First-principles data

gas-phase ligand-exchange reaction Zn(CH3)2 + SiH2Cl2 → Zn(CH3)Cl + SiH2ClCH3 by r2SCAN-D4//ωB97X-D3(BJ) (remark: not checked against measurements) => reaction enthalpy at 298 K -70.1 kJ/mol
the gas-phase ligand exchange TaCl5 + AlI3 → TaCl4I + AlClI2 by PW6B95-D3(BJ)//ωB97X-D3(BJ) (remark: not checked against measurements) => reaction enthalpy at 298 K 2.4 kJ/mol
gas-phase reaction CH3NCH2 → CH2N + CH3 by r2SCAN+rVV10//PBE0-D3(BJ) => reaction enthalpy at 298 K 276.0 kJ/mol
protolytic elimination of HBr from SiBr4 + CH3OH to form SiBr3OCH3 in the gas phase by CCSD(T)//ωB97X-D3(BJ) => reaction enthalpy at 298 K -38.7 kJ/mol
the gas-phase reaction ZrH4 + HF → ZrH3F + H2 by CCSD(T)//PBE0-D3(BJ) (remark: not checked against measurements) => reaction enthalpy at 298 K -239.5 kJ/mol
the gas-phase reaction Ta(OEt)5 + H2O → Ta(OH)(OEt)4 + EtOH by ωB97M-V//PBE0-D3(BJ) (remark: not checked against measurements) => reaction enthalpy at 298 K 12.0 kJ/mol, Gibbs energy of reaction at 298 K and 1 bar 4 kJ/mol, Gibbs energy of reaction at 500 K and 1 bar -3 kJ/mol, Gibbs energy of reaction at 700 K and 1 bar -11 kJ/mol
gas-phase reaction BHCl2 → BCl2 + H by ωB97M-V//PBE0-D3(BJ) (remark: not checked against measurements) => reaction enthalpy at 298 K 443.7 kJ/mol
the gas-phase reaction Hf(CH3O)3Cp + cyclo[OSiH2OSiH2] → Hf(OSiH2OSiH2(cyclo[CHCHCHCHCH]))(CH3O)3, second reactant: a molecular model of a siloxane ring of two Si; surface modeled: silica by ωB97M-V//ωB97X-D3(BJ) (remark: not checked against measurements) => reaction enthalpy at 298 K -76.4 kJ/mol, Gibbs energy of reaction at 100 °C and 1 bar -18.1 kJ/mol, Gibbs energy of reaction at 200 °C and 1 bar -0.9 kJ/mol, Gibbs energy of reaction at 300 °C and 1 bar 16.3 kJ/mol, Gibbs energy of reaction at 400 °C and 1 bar 33.5 kJ/mol
gas-phase reaction CH3CHCHCCH → CH3CHCCCH + H by r2SCAN-D4//PBE0-D3(BJ) (remark: not checked against measurements) => reaction enthalpy at 298 K 386.6 kJ/mol
the gas-phase reaction Te(tBu)2 + NH3 → Te(tBu)(NH2) + isobutane by ωB97M(2)//PBE0-D3(BJ) (remark: not checked against measurements) => reaction enthalpy at 298 K 12.7 kJ/mol
gas-phase reaction WF4 + SiH4 → WHF3 + SiH3F by ωB97M-V//PBE0-D3(BJ) (remark: not checked against measurements) => reaction enthalpy at 298 K -2.0 kJ/mol, Gibbs energy of reaction at 298 K and 1 bar -14 kJ/mol, Gibbs energy of reaction at 500 K and 1 bar -23 kJ/mol, Gibbs energy of reaction at 700 K and 1 bar -31 kJ/mol
gas-phase ligand-exchange reaction ZrF4 + AlI3 → ZrF3I + AlFI2 by ωB97M-V//ωB97X-D3(BJ) (remark: not checked against measurements) => reaction enthalpy at 298 K 6.3 kJ/mol, Gibbs energy of reaction at 100 °C and 1 bar -2.5 kJ/mol, Gibbs energy of reaction at 200 °C and 1 bar -5.0 kJ/mol, Gibbs energy of reaction at 300 °C and 1 bar -7.5 kJ/mol, Gibbs energy of reaction at 400 °C and 1 bar -10.0 kJ/mol